{"formula": "AuHfN", "sg": "Pmmn", "xc": "r2SCAN+SOC", "N(E) within ~0.2 eV of EF [states/eV per atom]": 0.136}
{"formula": "AuHfIn", "sg": "I4/mmm", "case": "neutral indium on the hafnium site, 30-atom cell, μi = μi(pure element)", "xc": "r²SCAN", "E_form [eV]": 1.00}
{"formula": "Cs2F6NaTl", "sg": "Fm-3m", "case": "oxygen substitutional on fluorine, 4.17% O doping", "xc": "GGA-PBEsol", "net magnetic moment of the simulation cell (spin only) [μB]": 1, "highest spin magnetic moment among all atomic sites [μB]": 0.878}
{"formula": "CuLaPdSb2", "sg": "Cmme", "case": "bismuth substitutional on antimony (4-fold site), 1 out of 12", "xc": "r²SCAN", "lattice constant a [Å]": 6.578, "b lattice parameter [Å]": 6.576, "lattice constant c [Å]": 10.44, "mean dopant-site bond length (CN = 4) [Å]": 2.769, "change in average atomic volume [%]": 0.739}
{"formula": "Mg3Se2Te", "sg": "Cc", "case": "(010)-oriented surface, d_slab = 19.4 Å", "xc": "r2SCAN+rVV10", "electron affinity (EA) [eV]": 3.32}
{"formula": "Cu3SbTe4", "sg": "I-42m", "case": "(100)-oriented surface, d_slab = 6.0 Å", "xc": "r²SCAN", "mean distance to the closest neighbouring atom [Å]": 2.594, "film thickness (nucleus to nucleus) [Å]": 6.209, "shortest nearest-neighbor distance [Å]": 2.534}
{"formula": "ClSbSe", "sg": "P6_3mc", "xc": "r2SCAN+D3(BJ)", "lattice constant a [Å]": 3.982, "lattice constant c [Å]": 12.27}
{"formula": "BaNaO6Ta2", "sg": "Cmmm", "xc": "r²SCAN", "N(E) within ~0.4 eV of EF [states/eV per atom]": 0.172}
{"formula": "CN2Nb6", "sg": "P-31m", "case": "(10-10)-oriented surface, d_slab = 18.4 Å", "xc": "HSE", "E_vac − EF [eV]": 3.53}
{"formula": "RuOs2P12", "sg": "P-1", "xc": "r2SCAN+rVV10", "remark": "doubtful: it includes the strain energy of another functional's geometry", "ΔE_mix vs. P-1 OsP4 and P-1 RuP4 [meV/atom]": 1.244}
{"formula": "Cu4MnS5", "sg": "I-4", "case": "(100)-oriented surface, d_slab = 12.1 Å", "xc": "HSE", "net magnetic moment μ [μB/atom]": 0.10}
{"formula": "Heusler Co2FeGe", "case": "copper substitutional on iron, 1 out of 8", "xc": "r²SCAN", "N(E) within ~0.4 eV of EF [states/eV per atom]": 0.281, "net magnetic moment of the simulation cell (spin only) [μB]": 41.01, "highest spin magnetic moment among all atomic sites [μB]": 3.075}
{"formula": "C15 Co2Ti", "case": "chromium substitutional on cobalt, 25% Cr doping", "xc": "r²SCAN", "lattice constant a [Å]": 6.643, "mean dopant-site bond length (CN = 6) [Å]": 2.305, "change in average atomic volume [%]": 2.757}
{"formula": "NiRb2S2", "sg": "Immm", "xc": "DFT-LDA", "remark": "doubtful: it includes the strain energy of another functional's geometry", "ΔEf [eV atom⁻¹]": -0.92}
{"formula": "AlCa2O4", "sg": "I4/mmm", "case": "silicon substitutional on aluminum, 1 out of 5", "xc": "GGA-PBEsol", "N(E) within ~0.4 eV of EF [states/eV per atom]": 0.659}
{"formula": "Ca2Ga9Sr", "sg": "R-3m", "xc": "PET-OMat-S (machine-learned potential)", "average volume per atom [Å^3/atom]": 21.6}